Within N12-SX, MgZnAgF5 (Cmc2_1) (remark: doubtful: it includes the strain energy of another functional's geometry) is found to have an enthalpy of mixing ΔH_mix from the Cmcm end members Mg2AgF5 and Zn2AgF5 of -0.774 meV per atom.